Task: estimate the HSE06@PBE result for tetragonal SrC2 (I4/mmm, tetragonal) (constrained to the CaC2 lattice).
Answer: computed VBM–CBM gap 2.27 eV

Task: estimate the MACE-MPA-0 (machine-learned potential) result for hexagonal VTa2N3 (P-62m, hexagonal).
Answer: frequency of the lowest Γ-point optical mode (negative values denote imaginary frequencies) 69.78 1/cm

Q: What does PET-OMat-S+D3(BJ) (machine-learned potential) give for ScYGaN3 (P3m1)?
A: The frequency of the lowest Γ-point optical mode (negative values denote imaginary frequencies) is 90.15 1/cm.

Q: What does PBEsol give for half-Heusler TiNiGe (F-43m)?
A: The elastic stiffness c44 is 99.96 GPa, the Hill-averaged Poisson ratio is 0.262, the speed of sound (longitudinal, polycrystalline) is 6.422 km s⁻¹, the polycrystalline shear wave velocity is 3.645 km s⁻¹ and the elastic-constant Debye temperature T_D is 494.0 K.

Task: estimate the r2SCAN result for B32 AlLi (+1% uniaxial deformation along [110]).
Answer: density of states within about 0.2 eV of the Fermi energy 0.134 states/eV per atom, strain energy per atom 0.421 meV/atom and σ (uniaxial, tension positive) 0.878 GPa

Task: estimate the PBEsol result for rhombohedral AlInN2 (R3m, rhombohedral).
Answer: density ρ 5.484 g/cc, mean nearest-neighbour distance 1.951 angstrom, cell length a 3.298 angstrom, unit-cell parameter c 16.37 angstrom and average distance from the In site to its 4 nearest neighbors 2.113 angstrom

Task: estimate the LDA result for CsCl-type CuY.
Answer: volume 19.3 A^3/atom

Q: What does PBEsol give for rock-salt KF?
A: The cell length a is 5.292 angstrom, the density ρ is 2.603 g/cc, the mean nearest-neighbour distance is 2.646 angstrom, the shortest K–X distance (X in the first shell) is 2.646 angstrom and the distance from potassium to the furthest atom in its first coordination sphere is 2.646 angstrom.
As measured, KF (Fm-3m) has a = 5.34 Å (rock-salt, powder X-ray diffraction) and a density of 2.48 g/cm³ (NaCl type, 293 K).